Sb4SiS8 (F-43m, No. 216); PBEsol+D3; hole mass (harmonic mean over directions): 0.600 m_e